DFT results

* (0 1 0) Sc4CP2 surface (Pbam), film thickness 5.2 Å: DFT-r2SCAN mean distance to the nearest neighbour 2.373 Å, distance between the film's outermost nuclei 4.004 Å, shortest distance between two atoms 2.269 Å